## K2 Se1 Sn1 Te1 (space group P21/m, monoclinic)
HSE06 results
calculated bandgap: 1.25 eV

## CdLa2N2 (space group I4/mmm)
HSE06 results
calculated bandgap: 0.00 eV

## dhcp palladium, under uniaxial strain of +0.8% in the [11-20] direction
HSE06 results
calculated bandgap: 0.00 eV
experimental value: unstrained Pd (Fm-3m): band gap 0 eV (a metal, no gap)

## Mo3 S7 Se1 Sn1 (space group P3m1, trigonal)
HSE12s results
calculated bandgap: 0.35 eV

## In1 N1 Y2 (space group P63/mmc, hexagonal)
HSE06 results
calculated bandgap: 0.00 eV

## iridium (Ir), under uniaxial strain of -2.25% in the [111] direction
HSE06 results
calculated bandgap: 0.00 eV
experimental value: unstrained Ir (fcc, Fm-3m): band gap 0 eV (a metal, no gap)

## Cu1 S1 Se2 Sn1 Y1 (space group Cc, monoclinic)
evGW@r²SCAN results
calculated bandgap: 2.01 eV

## Mg2 O8 P2 Sr1 (space group R-3, rhombohedral), at the lattice parameters of BaMg2P2O8
MGGAC results
calculated bandgap: 6.54 eV